r2SCAN run on Rb2LiPS4 [C2/c, #15], temperature: 300 finished: lattice contribution to the thermal conductivity at 300 K, maximized over direction (Boltzmann equation, r2SCAN functional) = 0.72 W m-1 K-1, direction-averaged phonon thermal conductivity of the isotopically pure crystal at 300 K from the Boltzmann transport equation with r2SCAN = 0.60 W m-1 K-1, relative weight of four-phonon processes in the scattering of heat-conducting phonons at 300 K (r2SCAN Boltzmann transport) = 20 %, κ-weighted median phonon MFP (r2SCAN, BTE, 300 K) = 3.6 nm
r2SCAN run on spinel CdSc2S4, temperature: 300, grain: 50 finished: lattice contribution to the thermal conductivity at 300 K, maximized over direction (Boltzmann equation, r2SCAN functional) = 6.76 W m-1 K-1, 300 K lattice thermal conductivity (LTC) in the lowest-κ direction from r2SCAN Boltzmann transport calculations = 6.76 W m-1 K-1, anisotropy factor κ_lat(max)/κ_lat(min) at T = 300 K from the BTE with the r2SCAN meta-GGA = 1.00, direction-averaged phonon thermal conductivity of the isotopically pure crystal at 300 K from the Boltzmann transport equation with r2SCAN = 6.81 W m-1 K-1, mean fractional phonon linewidth at T = 300 K from r²SCAN Boltzmann transport calculations = 1.5 %, Wigner coherence term as a fraction of the total lattice thermal conductivity at 300 K (r2SCAN, Boltzmann transport) = 5 %
r2SCAN run on OsSb2 [Pnnm, #58], temperature: 300, grain: 50 finished: lattice contribution to the thermal conductivity at 300 K, maximized over direction (Boltzmann equation, r2SCAN functional) = 26.88 W m-1 K-1, 300 K lattice thermal conductivity (LTC) in the lowest-κ direction from r2SCAN Boltzmann transport calculations = 24.55 W m-1 K-1, anisotropy factor κ_lat(max)/κ_lat(min) at T = 300 K from the BTE with the r2SCAN meta-GGA = 1.09, direction-averaged phonon thermal conductivity of the isotopically pure crystal at 300 K from the Boltzmann transport equation with r2SCAN = 26.38 W m-1 K-1, mean fractional phonon linewidth at T = 300 K from r²SCAN Boltzmann transport calculations = 0.3 %, Wigner coherence term as a fraction of the total lattice thermal conductivity at 300 K (r2SCAN, Boltzmann transport) = 0.0 %
r2SCAN run on KTa(BO3)2 [R-3], temperature: 300 finished: lattice contribution to the thermal conductivity at 300 K, maximized over direction (Boltzmann equation, r2SCAN functional) = 4.36 W m-1 K-1, direction-averaged phonon thermal conductivity of the isotopically pure crystal at 300 K from the Boltzmann transport equation with r2SCAN = 3.27 W m-1 K-1, relative weight of four-phonon processes in the scattering of heat-conducting phonons at 300 K (r2SCAN Boltzmann transport) = 20 %, κ-weighted median phonon MFP (r2SCAN, BTE, 300 K) = 12.2 nm
r2SCAN run on La2Y2OsBr4 [C2/c, #15], temperature: 300 finished: lattice contribution to the thermal conductivity at 300 K, maximized over direction (Boltzmann equation, r2SCAN functional) = 1.33 W m-1 K-1, 300 K lattice thermal conductivity (LTC) in the lowest-κ direction from r2SCAN Boltzmann transport calculations = 0.56 W m-1 K-1, anisotropy factor κ_lat(max)/κ_lat(min) at T = 300 K from the BTE with the r2SCAN meta-GGA = 2.37, direction-averaged phonon thermal conductivity of the isotopically pure crystal at 300 K from the Boltzmann transport equation with r2SCAN = 0.84 W m-1 K-1, mean relative phonon linewidth at 300 K (r2SCAN) = 2.6 %, r2SCAN coherence fraction κ_C/(κ_P + κ_C) at 300 K = 16 %
r2SCAN run on Li2BeF4 [R-3] finished: lattice contribution to the thermal conductivity at 300 K, maximized over direction (Boltzmann equation, r2SCAN functional) = 4.28 W m-1 K-1, κ-weighted median phonon MFP (r2SCAN, BTE, 300 K) = 27.8 nm, direction-averaged phonon thermal conductivity of the isotopically pure crystal at 300 K from the Boltzmann transport equation with r2SCAN = 3.61 W m-1 K-1, relative weight of four-phonon processes in the scattering of heat-conducting phonons at 300 K (r2SCAN Boltzmann transport) = 19 %
r2SCAN run on anatase TiO2, temperature: 300 finished: lattice contribution to the thermal conductivity at 300 K, maximized over direction (Boltzmann equation, r2SCAN functional) = 11.96 W m-1 K-1, 300 K lattice thermal conductivity (LTC) in the lowest-κ direction from r2SCAN Boltzmann transport calculations = 7.21 W m-1 K-1, anisotropy factor κ_lat(max)/κ_lat(min) at T = 300 K from the BTE with the r2SCAN meta-GGA = 1.66, direction-averaged phonon thermal conductivity of the isotopically pure crystal at 300 K from the Boltzmann transport equation with r2SCAN = 10.41 W m-1 K-1, mean fractional phonon linewidth at T = 300 K from r²SCAN Boltzmann transport calculations = 3.8 %, κ-weighted median phonon MFP (r2SCAN, BTE, 300 K) = 25.3 nm
r2SCAN run on ScAl3O3N2 [P6_3/mmc, #194], temperature: 300, grain: 20 finished: lattice contribution to the thermal conductivity at 300 K, maximized over direction (Boltzmann equation, r2SCAN functional) = 30.68 W m-1 K-1, direction-averaged phonon thermal conductivity of the isotopically pure crystal at 300 K from the Boltzmann transport equation with r2SCAN = 29.00 W m-1 K-1, relative weight of four-phonon processes in the scattering of heat-conducting phonons at 300 K (r2SCAN Boltzmann transport) = 4 %, κ-weighted median phonon MFP (r2SCAN, BTE, 300 K) = 71.8 nm
r2SCAN run on Mg2ZnF6 [P321, #150], temperature: 300 finished: lattice contribution to the thermal conductivity at 300 K, maximized over direction (Boltzmann equation, r2SCAN functional) = 5.37 W m-1 K-1, direction-averaged phonon thermal conductivity of the isotopically pure crystal at 300 K from the Boltzmann transport equation with r2SCAN = 5.39 W m-1 K-1, relative weight of four-phonon processes in the scattering of heat-conducting phonons at 300 K (r2SCAN Boltzmann transport) = 4 %, κ-weighted median phonon MFP (r2SCAN, BTE, 300 K) = 38.6 nm
r2SCAN run on GeTaN3 [Cc, #9], temperature: 300, grain: 50 finished: lattice contribution to the thermal conductivity at 300 K, maximized over direction (Boltzmann equation, r2SCAN functional) = 6.02 W m-1 K-1, 300 K lattice thermal conductivity (LTC) in the lowest-κ direction from r2SCAN Boltzmann transport calculations = 4.71 W m-1 K-1, anisotropy factor κ_lat(max)/κ_lat(min) at T = 300 K from the BTE with the r2SCAN meta-GGA = 1.28, direction-averaged phonon thermal conductivity of the isotopically pure crystal at 300 K from the Boltzmann transport equation with r2SCAN = 5.22 W m-1 K-1, mean fractional phonon linewidth at T = 300 K from r²SCAN Boltzmann transport calculations = 1.6 %, Wigner coherence term as a fraction of the total lattice thermal conductivity at 300 K (r2SCAN, Boltzmann transport) = 3 %
r2SCAN run on K2NaZn3P3 [P-6m2], temperature: 300 finished: lattice contribution to the thermal conductivity at 300 K, maximized over direction (Boltzmann equation, r2SCAN functional) = 4.57 W m-1 K-1, lattice thermal conductivity along the least conductive direction at 300 K (r2SCAN) = 1.25 W m-1 K-1, lattice thermal conductivity anisotropy κ_max/κ_min at 300 K (r2SCAN) = 3.6, direction-averaged phonon thermal conductivity of the isotopically pure crystal at 300 K from the Boltzmann transport equation with r2SCAN = 3.54 W m-1 K-1, mean fractional phonon linewidth at T = 300 K from r²SCAN Boltzmann transport calculations = 1.9 %, κ-weighted median phonon MFP (r2SCAN, BTE, 300 K) = 13.2 nm
r2SCAN run on Sr3Co(CN)3 [P6_3/m, #176], temperature: 300 finished: lattice contribution to the thermal conductivity at 300 K, maximized over direction (Boltzmann equation, r2SCAN functional) = 3.33 W m-1 K-1, lattice thermal conductivity along the least conductive direction at 300 K (r2SCAN) = 1.77 W m-1 K-1, lattice thermal conductivity anisotropy κ_max/κ_min at 300 K (r2SCAN) = 1.9, direction-averaged phonon thermal conductivity of the isotopically pure crystal at 300 K from the Boltzmann transport equation with r2SCAN = 2.30 W m-1 K-1, mean relative phonon linewidth at 300 K (r2SCAN) = 3.4 %, Wigner coherence term as a fraction of the total lattice thermal conductivity at 300 K (r2SCAN, Boltzmann transport) = 12 %
r2SCAN+rVV10 run on Tb4MgO4Cl6 [P-3m1], temperature: 300 finished: lattice contribution to the thermal conductivity at 300 K, maximized over direction (Boltzmann equation, r2SCAN functional) = 15.02 W m-1 K-1, direction-averaged phonon thermal conductivity of the isotopically pure crystal at 300 K from the Boltzmann transport equation with r2SCAN = 10.36 W m-1 K-1, relative weight of four-phonon processes in the scattering of heat-conducting phonons at 300 K (r2SCAN Boltzmann transport) = 5 %, κ-weighted median phonon MFP (r2SCAN, BTE, 300 K) = 39.4 nm
r2SCAN run on double perovskite Ba2ScTaO6, temperature: 300 finished: lattice contribution to the thermal conductivity at 300 K, maximized over direction (Boltzmann equation, r2SCAN functional) = 7.53 W m-1 K-1, direction-averaged phonon thermal conductivity of the isotopically pure crystal at 300 K from the Boltzmann transport equation with r2SCAN = 7.56 W m-1 K-1, relative weight of four-phonon processes in the scattering of heat-conducting phonons at 300 K (r2SCAN Boltzmann transport) = 8 %, κ-weighted median phonon MFP (r2SCAN, BTE, 300 K) = 23.0 nm
r2SCAN run on La2HgThO6 [P6_3/mmc, #194], temperature: 300 finished: lattice contribution to the thermal conductivity at 300 K, maximized over direction (Boltzmann equation, r2SCAN functional) = 6.48 W m-1 K-1, lattice thermal conductivity along the least conductive direction at 300 K (r2SCAN) = 4.59 W m-1 K-1, lattice thermal conductivity anisotropy κ_max/κ_min at 300 K (r2SCAN) = 1.4, direction-averaged phonon thermal conductivity of the isotopically pure crystal at 300 K from the Boltzmann transport equation with r2SCAN = 5.88 W m-1 K-1, mean relative phonon linewidth at 300 K (r2SCAN) = 2.2 %, Wigner coherence term as a fraction of the total lattice thermal conductivity at 300 K (r2SCAN, Boltzmann transport) = 4 %
r2SCAN run on delafossite CuRhO2 [R-3m, #166], temperature: 300 finished: lattice contribution to the thermal conductivity at 300 K, maximized over direction (Boltzmann equation, r2SCAN functional) = 79.19 W m-1 K-1, 300 K lattice thermal conductivity (LTC) in the lowest-κ direction from r2SCAN Boltzmann transport calculations = 78.95 W m-1 K-1, anisotropy factor κ_lat(max)/κ_lat(min) at T = 300 K from the BTE with the r2SCAN meta-GGA = 1.00, direction-averaged phonon thermal conductivity of the isotopically pure crystal at 300 K from the Boltzmann transport equation with r2SCAN = 81.63 W m-1 K-1, mean fractional phonon linewidth at T = 300 K from r²SCAN Boltzmann transport calculations = 0.5 %, Wigner coherence term as a fraction of the total lattice thermal conductivity at 300 K (r2SCAN, Boltzmann transport) = 0.0 %
r2SCAN run on CsNa2TaO4 [P3121], temperature: 300 finished: lattice contribution to the thermal conductivity at 300 K, maximized over direction (Boltzmann equation, r2SCAN functional) = 1.62 W m-1 K-1, direction-averaged phonon thermal conductivity of the isotopically pure crystal at 300 K from the Boltzmann transport equation with r2SCAN = 1.62 W m-1 K-1, relative weight of four-phonon processes in the scattering of heat-conducting phonons at 300 K (r2SCAN Boltzmann transport) = 9 %, κ-weighted median phonon MFP (r2SCAN, BTE, 300 K) = 23.0 nm
r2SCAN run on Y2HgS4 [Fd-3m, #227], temperature: 300 finished: lattice contribution to the thermal conductivity at 300 K, maximized over direction (Boltzmann equation, r2SCAN functional) = 1.70 W m-1 K-1, 300 K lattice thermal conductivity (LTC) in the lowest-κ direction from r2SCAN Boltzmann transport calculations = 1.70 W m-1 K-1, anisotropy factor κ_lat(max)/κ_lat(min) at T = 300 K from the BTE with the r2SCAN meta-GGA = 1.00, direction-averaged phonon thermal conductivity of the isotopically pure crystal at 300 K from the Boltzmann transport equation with r2SCAN = 1.70 W m-1 K-1, mean fractional phonon linewidth at T = 300 K from r²SCAN Boltzmann transport calculations = 3.1 %, Wigner coherence term as a fraction of the total lattice thermal conductivity at 300 K (r2SCAN, Boltzmann transport) = 14 %
r2SCAN run on ThPtGe [F-43m, #216], temperature: 300 finished: lattice contribution to the thermal conductivity at 300 K, maximized over direction (Boltzmann equation, r2SCAN functional) = 1.46 W m-1 K-1, direction-averaged phonon thermal conductivity of the isotopically pure crystal at 300 K from the Boltzmann transport equation with r2SCAN = 1.47 W m-1 K-1, relative weight of four-phonon processes in the scattering of heat-conducting phonons at 300 K (r2SCAN Boltzmann transport) = 38 %, κ-weighted median phonon MFP (r2SCAN, BTE, 300 K) = 18.3 nm
r2SCAN run on BiTaO4 [Pnna, #52], temperature: 300 finished: lattice contribution to the thermal conductivity at 300 K, maximized over direction (Boltzmann equation, r2SCAN functional) = 3.95 W m-1 K-1, direction-averaged phonon thermal conductivity of the isotopically pure crystal at 300 K from the Boltzmann transport equation with r2SCAN = 3.30 W m-1 K-1, relative weight of four-phonon processes in the scattering of heat-conducting phonons at 300 K (r2SCAN Boltzmann transport) = 11 %, κ-weighted median phonon MFP (r2SCAN, BTE, 300 K) = 7.6 nm
r2SCAN run on KBeSb [P-6m2, #187], temperature: 300, grain: 50 finished: lattice contribution to the thermal conductivity at 300 K, maximized over direction (Boltzmann equation, r2SCAN functional) = 11.58 W m-1 K-1, direction-averaged phonon thermal conductivity of the isotopically pure crystal at 300 K from the Boltzmann transport equation with r2SCAN = 8.53 W m-1 K-1, relative weight of four-phonon processes in the scattering of heat-conducting phonons at 300 K (r2SCAN Boltzmann transport) = 26 %, κ-weighted median phonon MFP (r2SCAN, BTE, 300 K) = 38.7 nm, fraction of bulk lattice thermal conductivity retained at a grain size of 50 nm at 300 K (r2SCAN) = 50 %
r2SCAN run on CuBe2BS4 [Pmn2_1, #31], temperature: 300 finished: lattice contribution to the thermal conductivity at 300 K, maximized over direction (Boltzmann equation, r2SCAN functional) = 19.39 W m-1 K-1, direction-averaged phonon thermal conductivity of the isotopically pure crystal at 300 K from the Boltzmann transport equation with r2SCAN = 18.06 W m-1 K-1, relative weight of four-phonon processes in the scattering of heat-conducting phonons at 300 K (r2SCAN Boltzmann transport) = 5 %, κ-weighted median phonon MFP (r2SCAN, BTE, 300 K) = 318.1 nm
r2SCAN run on LiAlSi2O6 [P4_3, #78], temperature: 300 finished: lattice contribution to the thermal conductivity at 300 K, maximized over direction (Boltzmann equation, r2SCAN functional) = 2.18 W m-1 K-1, direction-averaged phonon thermal conductivity of the isotopically pure crystal at 300 K from the Boltzmann transport equation with r2SCAN = 2.19 W m-1 K-1, relative weight of four-phonon processes in the scattering of heat-conducting phonons at 300 K (r2SCAN Boltzmann transport) = 30 %, κ-weighted median phonon MFP (r2SCAN, BTE, 300 K) = 2.5 nm
r2SCAN run on BaPbW2O8 [I-4, #82], temperature: 300 finished: lattice contribution to the thermal conductivity at 300 K, maximized over direction (Boltzmann equation, r2SCAN functional) = 0.78 W m-1 K-1, direction-averaged phonon thermal conductivity of the isotopically pure crystal at 300 K from the Boltzmann transport equation with r2SCAN = 0.77 W m-1 K-1, relative weight of four-phonon processes in the scattering of heat-conducting phonons at 300 K (r2SCAN Boltzmann transport) = 25 %, κ-weighted median phonon MFP (r2SCAN, BTE, 300 K) = 1.4 nm